When PdPtNi₂V₂ in #25 (-1.5% (100) biaxial strain, out-of-plane dimension fixed) is calculated with CHGNet 0.3.0 (machine-learned potential) (remark: without LO-TO splitting), the ω_max(Γ) is 239 cm^-1.
We ran PBEsol on Al₃InSb₄ in #25 (remark: without LO-TO splitting) and found that its ω_max(Γ) is 324 cm^-1.
When Sn₄SSeTe₂ in #166 (at a pressure of 1.5 GPa) is calculated with LDA (remark: without LO-TO splitting), the ω_max(Γ) is 200 cm^-1.
We ran PET-OMat-S (machine-learned potential) on GaAg₂Y₃ in #123 (remark: without LO-TO splitting) and found that its ω_max(Γ) is 148 cm^-1.
When Zn₂SrBa₃As₂Sb₂ in #6 is calculated with r²SCAN (remark: without LO-TO splitting), the ω_max(Γ) is 256 cm^-1.
When Ba₄AsP₁₁ in #1 is calculated with PBEsol (remark: without LO-TO splitting), the ω_max(Γ) is 457 cm^-1.
When antiperovskite Li3OBr in Pm-3m is calculated with PBEsol (remark: without LO-TO splitting), the ω_max(Γ) is 484 cm^-1.
We ran PBEsol on ZrCu₄S₄ in #121 (biaxial ε∥ = +0.8%, (110) plane) (remark: without LO-TO splitting) and found that its ω_max(Γ) is 431 cm^-1.
When RbCsAuBi in Ama2 is calculated with HSE06 (remark: without LO-TO splitting), the ω_max(Γ) is 146 cm^-1.
We ran LDA on B1 zirconium carbide (remark: without LO-TO splitting) and found that its ω_max(Γ) is 452 cm^-1. Measurements on it find a zone-centre TO phonon of 13 THz (zone-centre optical mode, TO and LO not distinguished).
We ran r²SCAN+D3(BJ)-ATM on CsFr₂H₃ in #139 (remark: without LO-TO splitting) and found that its ω_max(Γ) is 601 cm^-1.
We ran r²SCAN on PtPdGe4 in P4/mmm (on the lattice of PtPdSn4) (remark: without LO-TO splitting) and found that its ω_max(Γ) is 110 cm^-1.